triclinic Bi3 S4 Sb3 Te5 (P1), 2D form, 1L nanosheet / HSE06+D3 / calculated band gap 1.3 eV